* CrSI (space group Pmmn): r2SCAN+rVV10 shear modulus G 23 GPa, Young's modulus 55 GPa